[r2SCAN+rVV10] Mo4S3SeTe4 (space group P3m1), Sb substituting for Te (site 1 of 4), 1 in 12 (remark: doubtful: two programs disagree under rev-vdW-DF2): lattice parameter c = 26.96 Å
[r²SCAN] BiNiF6 (space group R-3): lattice parameter c = 14.35 Å
[r2SCAN+D3(BJ)] gray Se, substitutional silver, 11.1% Ag substitution: lattice parameter c = 5.005 Å, average distance from the dopant site to its 2 nearest neighbors = 2.620 Å, change in average atomic volume = -8.561 %
[PBEsol] SrPdF6 (space group R-3), S substituting for F, 1 in 24: lattice parameter c = 15.06 Å, average nearest-neighbor distance at the doped site = 2.202 Å, change in average atomic volume = -0.546 %
[PBEsol] InGaAs2 (space group R-3m), thallium-on-gallium substitution, 1 out of 7 (remark: doubtful): lattice parameter c = 18.89 Å
[r²SCAN] AgInSe2 (space group R-3m), Tl substituting for In, 1 in 7 (remark: doubtful): lattice parameter c = 19.77 Å
[r²SCAN] trigonal silver fulminate (AgNCO), copper-on-silver substitution, 1 out of 6: lattice parameter c = 5.647 Å, average distance from the dopant site to its 2 nearest neighbors = 1.904 Å, change in average atomic volume = -4.059 %
[r²SCAN] Sb4Te3 (space group R-3m), phosphorus-on-tellurium substitution (3-fold site), 1 out of 12 (remark: doubtful): lattice parameter c = 43.34 Å